Computed values

| compound | symmetry | case | method | remark | result |
|---|---|---|---|---|---|
| (100) PdAu₂Al₆ surface | Immm, #71 | 8.5 Å thick layer | DFT (r2SCAN) | - | nearest-neighbor distance averaged over all atoms 2.523 Å; slab thickness between the outermost nuclei 6.202 Å; shortest interatomic distance d_min 2.502 Å |
| MgLaIr₂Ge₂ | P3̄m1, #164 | Ca incorporated on the La sublattice, substitution level 1/6 | hybrid DFT (HSE06) | - | energy of substitution 1.11 eV |
| (100) Cd₅OS₄ surface | I4̄m2, #119 | 8.1 Å thick layer | DFT (PBEsol) | doubtful: the cells may differ in a second way, such as a distortion that only some of them made, so their differences needn't come from the stated change | ionization potential 5.83 eV |
| Ni2AsPO8 | Imm2 | - | DFT (r2SCAN) | - | average distance from P to its 6 nearest neighbors 1.740 Å |
| MgBi2Te4 | - | Pb substituting for Bi in a sheet, 1 in 8 | DFT (r2SCAN) | doubtful | vacuum work function 5.43 eV |
| LaGe3 | R-3m | neutral La vacancy (site 2 of 2), 48-atom cell | DFT (r2SCAN) | - | DOS near EF (about ±0.4 eV) 0.427 states/eV per atom |
| Ag2TeI4 | I4/m | (100) surface, 12.0 Å film | HSEsol | - | EA 4.89 eV |
| BeCdSe2 | Pmn21 | (100) surface, 11.7 Å film | hybrid DFT (HSE06) | - | γ_surf 0.27 J/m2 |
| CsSn₂Br₅ | Fmmm, #69 | neutral Sn vacancy, 32-atom cell, μi = μi(pure element) | r²SCAN+D3(BJ)-ATM | doubtful: it includes the strain energy of another functional's geometry | defect formation energy 2.07 eV |
| PtGaGe | F4̄3m, #216 | neutral antisite Ge on the Pt sublattice, 24-atom cell, μi = μi(pure element) | hybrid DFT (HSE06) | doubtful: it includes the strain energy of another functional's geometry | defect formation energy 2.39 eV |
| ordered In₀.₃₇₅Ga₀.₆₂₅P₀.₂₅As₀.₇₅ | P1, #1 | Zn incorporated on the In sublattice (site 3 of 3), substitution level 1/6 | DFT (r2SCAN) | - | lattice parameter a 4.017 Å; cell length b 9.149 Å; c-axis lattice parameter 10.78 Å; average nearest-neighbor distance at the 4-coordinate dopant site 2.425 Å; volumetric strain based on volume per atom -1.806 % |
| TiVWFeCo₈ | Cm, #8 | - | DFT (PBEsol) | - | calculated density 10.33 g/cm³; nearest-neighbor distance averaged over all atoms 2.426 Å; lattice parameter a 8.658 Å; cell length b 4.973 Å; c-axis lattice parameter 6.699 Å; angle β between the conventional lattice vectors a and c 115.5 degrees |